First-principles data

Task: estimate the r²SCAN result for Na₂US₃ (sodium uranium sulfide) (space group C2/m).
Answer: net spin moment 0.33 Bohr magnetons per atom